First-principles data

InGaZnO4 in a low-density amorphous state at 5.53 g/cm³, O atom (neighbours Ga at 1.83 Å (which has 4 O), Ga at 1.85 Å (4 O), Zn at 2.06 Å (4 O)), melt-quench model no. 8, without defects
functional: HSE06 ΔSCF on r2SCAN geometries
remark: not checked against measurements; a learned potential made the glass
E_B(O 1s) − ⟨E_B(O 1s, defect-free film)⟩: 0.20 eV

HfO2 on (110) GaAs, O atom (bonded to 3 Hf at 2.08 to 2.15 Å; 4.7 Å into the amorphous HfO2 from the interface) in a stack
functional: PBEsol ΔSCF on HSE06 geometries
remark: atoms' shifts narrowly missed their lab check; one small model of the interface
ΔBE(O 1s) vs. the amorphous HfO2 interior mean: -0.02 eV
ΔE_B(O 1s, initial state) relative to the amorphous HfO2 interior mean: 0.05 eV
final-state (relaxation) component of the O 1s chemical shift referenced to the mean peak position inside the amorphous HfO2: -0.07 eV

α-quartz silica, O self-interstitial adjacent to the O self-interstitial (O_{i}–O_{i}), charge -2, atom: O with 1 O at 1.48 Å and 1 Si at 1.76 Å, part of the defect
functional: PBEsol ΔSCF on r2SCAN geometries
remark: such values missed their lab check
O 1s XPS chemical shift relative to the defect-free host: -2.98 eV